Simulation summary

We ran ωB97X-D3(BJ) on the gas-phase abstraction V(N(CH3)2)4 + CH3 → V(CH3NCH2)(N(CH3)2)3 + CH4 (remark: a ground state's spin is unsure) and found that its ΔS_rxn at 298 K and 1 bar is 20.0 J/(mol K) and its ZPE contribution to the enthalpy of reaction is 5.3 kJ/mol.